First-principles data

r2SCAN+rVV10 run on clean m-HfO2(-111), surface Hf atom (bonded to 6 O, and to F of the adsorbate; 0.9 Å below the adsorbate-free surface's top heavy atom; one of 3 alike) beside reacted SF4 (split into F3S (on Hf and O) and F (on Hf)), adsorbed at an areal density of 0.76/nm² (remark: other products may be lower) finished: minimum bond distance r_min(Hf–O) = 1.99 Å, longest Hf–O bond length = 2.53 Å, hafnium–fluorine bond distance to the adsorbate = 2.25 Å